Calculated properties

compound, symmetry, system, theory, remark, result
HgFe, P4/mmm, -, PBEsol+DMFT, not the ground state, largest persistent d-electron local moment in the paramagnet 2.393 Bohr magnetons; largest instantaneous d-shell magnetic moment 2.596 Bohr magnetons
BCSi2Ti6, "C2/m, No. 12", (001) plane strained biaxially by +1%, PBEsol+DMFT, -, largest persistent d-electron local moment in the paramagnet 0.143 Bohr magnetons; largest instantaneous d-shell magnetic moment 1.602 Bohr magnetons; mass enhancement factor 1.149
Mo2SeTe7V2, "P3m1, No. 156", -, PBEsol+DMFT, -, largest persistent d-electron local moment in the paramagnet 0.769 Bohr magnetons; largest instantaneous d-shell magnetic moment 2.017 Bohr magnetons; mass enhancement factor 1.707
C4H8CuN2O4, P21/c, at 4 GPa, PBEsol+DMFT, -, largest persistent d-electron local moment in the paramagnet 0.807 Bohr magnetons; largest instantaneous d-shell magnetic moment 0.912 Bohr magnetons
Co4PdPt, "Cm, No. 8", -, PBEsol+DMFT, -, largest persistent d-electron local moment in the paramagnet 1.343 Bohr magnetons; largest instantaneous d-shell magnetic moment 1.799 Bohr magnetons; mass enhancement factor 3.153
NbPV2, "Cmcm, No. 63", -, PBEsol+DMFT, -, largest persistent d-electron local moment in the paramagnet 0.151 Bohr magnetons; largest instantaneous d-shell magnetic moment 1.839 Bohr magnetons; mass enhancement factor 1.220
Ti2NbTe4, C2/m, -, PBEsol+DMFT, -, largest persistent d-electron local moment in the paramagnet 0.637 Bohr magnetons; largest instantaneous d-shell magnetic moment 1.857 Bohr magnetons; mass enhancement factor 1.590
CNb2O2, "R-3m, No. 166", -, PBEsol+DMFT, -, largest persistent d-electron local moment in the paramagnet 0.052 Bohr magnetons; largest instantaneous d-shell magnetic moment 1.579 Bohr magnetons; mass enhancement factor 1.066